DFT results

the gas-phase reaction SiH2Me2 → SiMe2 + H2 was studied in transition-state theory on r²SCAN-D4//PBE0-D3(BJ) (remark: not checked against measurements), where its log10(k∞/s⁻¹) at 200 °C equals -15.4, its log10(k∞/s⁻¹) at 300 °C equals -10.4 and its log10(k∞/s⁻¹) at 400 °C equals -6.8. Within r²SCAN+rVV10, C2H2 adsorbed on amorphous HfO2 with 6.7 OH per nm² (coverage 0.84 per nm², intact) (remark: one small patch, and a learned potential made the glass; some Bader basins are ill defined) is found to have a net Bader charge of the adsorbate of 0.01 e.